Calculated properties

amorphous InGaZnO4 of low density (4.75 g/cm³), defect-free, quenched sample 6
functional: HSE06 ΔSCF on r²SCAN geometries
remark: such values missed their lab check; a learned potential made the glass
shift of the mean ΔBE (O 1s − In 3d) from its value in crystalline In₂O₃: 0.01 eV
shift in mean XPS binding energy difference (O 1s − Ga 2p), referenced to crystalline β-phase Ga₂O₃: -0.28 eV
shift of the mean ΔBE (O 1s − Zn 2p) from its value in crystalline ZnO: -0.26 eV